r²SCAN with HSE06's shift run on a-In0.16Ge0.32Se0.52 (remark: a learned potential made the glass) finished: index of refraction at 1550 nm = 3.378
r²SCAN with HSE06's shift run on a-As0.05Se0.75S0.2 (remark: a learned potential made the glass) finished: index of refraction at 1550 nm = 2.576
r²SCAN with HSE06's shift run on a-Ge0.5S0.3Te0.2 (remark: a learned potential made the glass) finished: index of refraction at 1550 nm = 4.059
r²SCAN with HSE06's shift run on a-Ag0.05Te0.25Se0.7 (remark: a learned potential made the glass) finished: index of refraction at 1550 nm = 3.945
r²SCAN with HSE06's shift run on a-P0.14Te0.39Se0.47 (remark: a learned potential made the glass) finished: index of refraction at 1550 nm = 3.676
r²SCAN with HSE06's shift run on a-As0.1Sb0.6Te0.09S0.21 (remark: a learned potential made the glass) finished: index of refraction at 1550 nm = 5.199
r²SCAN with HSE06's shift run on amorphous Sb23Ge17Se40S20 (remark: a learned potential made the glass) finished: index of refraction at 1550 nm = 2.927
r²SCAN with HSE06's shift run on a-Ge0.15Te0.05Se0.8 (remark: a learned potential made the glass) finished: index of refraction at 1550 nm = 2.599
r²SCAN with HSE06's shift run on amorphous Sb45P15As10Te30 (remark: a learned potential made the glass) finished: index of refraction at 1550 nm = 5.604
r²SCAN with HSE06's shift run on amorphous Ge25Ga13Se62 (remark: a learned potential made the glass) finished: index of refraction at 1550 nm = 2.606
r²SCAN with HSE06's shift run on amorphous Ge14Se58S28 (remark: a learned potential made the glass) finished: index of refraction at 1550 nm = 2.355
r²SCAN with HSE06's shift run on a-Ge0.49Sb0.07Se0.31S0.13 (remark: a learned potential made the glass) finished: index of refraction at 1550 nm = 3.692
r²SCAN with HSE06's shift run on amorphous Ge25Se40Te35 (remark: a learned potential made the glass) finished: index of refraction at 1550 nm = 3.052
r²SCAN with HSE06's shift run on a-Sn0.09As0.5Sb0.11Te0.3 (remark: a learned potential made the glass) finished: index of refraction at 1550 nm = 5.008
r²SCAN with HSE06's shift run on a-Ag0.07Ge0.26Te0.43Se0.24 (remark: a learned potential made the glass) finished: index of refraction at 1550 nm = 4.236
r²SCAN with HSE06's shift run on amorphous Sb40Se46S14 (remark: a learned potential made the glass) finished: index of refraction at 1550 nm = 3.135